First-principles data

Within PBEsol, a two-dimensional (2D) nanosheet of GaInS2 (uniaxially strained by +1% along a shortest lattice vector) is found to have an ionization potential of 6.36 eV.

Within r2SCAN, ZnSnO3 (R32) is found to have an electron effective mass of 0.22 m_e.

Within SevenNet-0+D3(BJ) (machine-learned potential), trigonal Cd4S2SeTe (P3m1) is found to have a bulk modulus of 50 GPa.

hexagonal MnScSi (P-62m) (antiferromagnetic order between adjacent (0001) planes) was studied in PBE, where its magnetic moment equals 0.00 μB/atom.

cubic IrSb3 (Im-3) (+1.6% uniaxial strain parallel to [111]) was studied in PBEsol, where its energy relative to the unstrained cell equals 2.836 meV/atom and its uniaxial stress, positive in tension equals 2.299 GPa.

Within GW (G0W0 from PBEsol), hexagonal La2O3 ((0001)-plane biaxial strain: +2.25%) is found to have a computed smallest direct gap of 5.446 eV. As measured, La2O3 (C-form, Ia-3) has an optical gap of 5.6 eV (film, onset of strong absorption, UV absorption edge).

Within PBEsol, tetragonal CuW (P4/nmm) is found to have a volume of 13.9 Å³/atom.

A sheet of Bi2Te3 was studied in PBEsol+D3(BJ), where its electron affinity equals 4.26 eV.